DFT results

MoRhNi in P6<sub>3</sub>/mmc by PET-OMat-S (machine-learned potential) → shear modulus (Hill average) 38.02 GPa, Young's modulus (Hill average) 108.3 GPa, elastic constant C11 318.7 GPa, elastic constant C12 283.7 GPa, elastic constant C13 127.3 GPa, elastic constant C33 444.3 GPa
MgZnCd<sub>2</sub>Te<sub>4</sub> in Cm, +1.5% biaxial strain in the (010) plane by PBEsol → volume 32.8 Å³ per atom